First-principles data

DFT-r2SCAN predicts that the yttrium scandium nitride YScN₂ (R3̄m, #166) has a formation energy of -2.01 eV per atom.

DFT-HSE06 predicts that the H₂I₃O₉Rb (001) surface (P1, #1) (top layer IO (out of IO₂), then H (out of HI) and O, from the bulk band edges) has an ionization potential of 6.85 eV.

DFT-r2SCAN predicts that the (110) surface of lanthanum rhodium silicide LaRh₃Si₂ (Imma, #74) (top layer Si, then Rh and, on the other side, top layer Rh, then La) has a mean surface energy of 1.91 J/m² and a mean tensile surface stress averaged over directions of 1.7 N/m.

DFT-HSE06 gives a vacant O site in hafnium tin oxide Hf₃SnO₈ (P2, #3) (Wyck. 2e, frac. coords [0.23, 0.92, 0.33]) (remark: further charges may be stable) a transition level above valence band (+2/0) of 2.84 eV and a transition level below conduction band (+2/0) of 2.67 eV.

DFT-HSE06 predicts that the Na₃O₁₁P₃Th (001) surface (P1̄, #2) (top layer a half layer of O, then Na, from the bulk band edges) has an ionization potential of 8.29 eV.

DFT-r2SCAN predicts that the Al-H pair (Al(Zr)–Hᵢ) in ordered Hf₀.₅Zr₀.₅O₂ (Pc, #7) (chemically ordered alloy) has a metastable transition level above valence band (0/-1) of 4.53 eV and a metastable transition level above valence band (-1/-2) of 2.65 eV.

In the lab, SZn (phase not stated) shows a defect level above the valence band of 150 meV (for Li, acceptor). DD-RSH-CAM gives substitutional Li on the Zn site in 8H-SZn (2b position, fractional coordinates 1/3, 2/3, 0.12) (remark: further charges may be stable) a transition level above valence band (+1/0) of 0.46 eV, a transition level below conduction band (+1/0) of 3.64 eV, a transition level above valence band (0/-1) of 0.61 eV and a transition level below conduction band (0/-1) of 3.49 eV.

DFT-HSE06 predicts that the Cl₂O₃RbSeY (001) surface (P1̄, #2) (top layer Rb, then Cl, Cl, Se, O and O, from the bulk band edges) has an electron affinity of 1.28 eV.

r2SCAN with HSE06 band edges gives a vacant S site in sodium magnesium sulfide Na₆MgS₄ (P6₃mc, #186) (2b position, fractional coordinates 1/3, 2/3, 0.06) (remark: further charges may be stable) a unpaired electrons (charge +2) of 0.00, a unpaired electrons (charge +1) of 1 and a unpaired electrons (charge 0) of 0.00.

r2SCAN+rVV10 with HSE06 band edges predicts that F on Se's site in Cs2Ac2ZrSe6 (C2/m) (site 8j at 0.21 0.15 0.69) (remark: further charges may be stable) has an emission width at 300 K (hole capture at charge 0) of 0.38 eV.

DFT-r2SCAN predicts that the ordered W₀.₅Mo₀.₅O₂ (100) surface (P1̄, #2) (top layer a half layer of Mo, then O) has a tensile surface stress averaged over directions of -2.6 N/m.

r2SCAN with HSE06 band edges gives an O self-interstitial in calcium titanium oxide CaTi₂O₅ (Pbam, #55) (under the most favorable growth conditions for the defect) (remark: further charges may be stable) a formation energy with Fermi level in mid gap of 2.18 eV.